compound & symmetry & case & functional & result & measured \\
\hline
ScYAl4N6 & Cm, no. 8 & - & PBEsol & average distance from the Y site to its 4 nearest neighbors 2.276 angstrom & - \\
InAlO3 & R32, no. 155 & biaxial ε∥ = +0.5%, (0001) plane & PBEsol & electron effective mass 0.26 m_e & - \\
ordered GaAs0.6Sb0.4 & R3m, no. 160 & biaxial ε∥ = +1.2%, (11-20) plane & PBEsol & strain-induced change in total energy 2.274 meV atom⁻¹; average in-plane stress (σxx + σyy)/2 (tensile > 0) 1.399 GPa & - \\
LiNbO3-type LiTaO3 & - & biaxial ε∥ = -1%, (0001) plane & PBE & theoretical energy gap 3.74 eV & unstrained LiTaO3 (R3c): band gap = 4.7 eV \\